First-principles data

With r²SCAN+rVV10, we obtain for Ag<sub>4</sub>TiTe<sub>4</sub> (space group I-42m) (-1.5% (110) biaxial strain) an atomic volume of 28.3 Å³ per atom.